First-principles data

formula	case	method	remark	Fermi-contact hyperfine coupling a for silicon-29 [MHz]	²⁹Si anisotropic hyperfine parameter b (with A∥ = a + 2b) [MHz]
elemental silicon-I	Sb_Si-Se_Si, charge 0, spin 1/2, about C3v symmetry, nucleus: Si with 4 Si at 2.34 to 2.36 Å, 5.79 Å from the atom with the most spin, mean of 3 alike	hybrid DFT (HSE06)	probably depends on the cell's size; the isotropic part lacks core polarization	-20.2	-0.43